Calculated properties

compound, space group, case, functional, energy relative to the C2 order with 50% unlike pairs [meV/atom]
HgZnCd2Mg2Te6, "P1, #1", "ordering with C2 symmetry, 75% of pairs unlike", PET-OMAD-S (machine-learned potential), 0.552